Calculated properties

ordered CdSe0.8Te0.2 [Cm, No. 8]; PW91; calculated gap between filled and empty levels 0.033 eV
CdNi2Br6 [C2/m], sheet, 2 layers; rev-vdW-DF2; largest spin moment on one atom 1.353 μB
Ti6GaAl5 [C2/m, No. 12], (001) surface, 5.9 Å slab; r2SCAN+SOC (remark: doubtful: it includes the strain energy of another functional's geometry); surface energy 1.86 J/m2
thenardite-type Ag2SO4, (010) surface, 14.2 Å slab; MACE-MPA-0 (machine-learned potential); surface energy 0.21 J/m2